* CrWCl4F2 (P-1, No. 2): r2SCAN meta-GGA (remark: doubtful: it includes the strain energy of another functional's geometry) enthalpy of mixing ΔH_mix from the R-3 end members CrWF6 and CrWCl6 -19.23 meV atom⁻¹